Calculated properties

Compound	Space group	Theory	Remark	Result
Cu2Co	C2/m, No. 12	PBEsol	-	mass density 9.299 g cm⁻³; mean nearest-neighbour (NN) spacing 2.426 angstrom; a 8.035 angstrom; unit cell dimension b 3.503 angstrom; c-axis lattice parameter 5.024 angstrom; conventional unit-cell parameter β 110.0 degrees
AuBa2Si	R3m, No. 160	r2SCAN	-	mass density 5.235 g cm⁻³; mean nearest-neighbour (NN) spacing 3.001 angstrom; a 4.533 angstrom; c-axis lattice parameter 26.72 angstrom; ⟨d_NN⟩ (Au site, 3-fold coordination) 2.617 angstrom
Pt2MnMgSr	I-4m2, No. 119	r2SCAN	not the ground state	mass density 8.823 g cm⁻³; mean nearest-neighbour (NN) spacing 2.776 angstrom; a 4.237 angstrom; c-axis lattice parameter 11.68 angstrom; ⟨d_NN⟩ (Mn site, 4-fold coordination) 2.651 angstrom
LuBr2I	Cmcm, No. 63	PBEsol	-	mass density 6.268 g cm⁻³; mean nearest-neighbour (NN) spacing 2.881 angstrom; a 3.871 angstrom; unit cell dimension b 14.00 angstrom; c-axis lattice parameter 9.030 angstrom; ⟨d_NN⟩ (Lu site, 9-fold coordination) 3.049 angstrom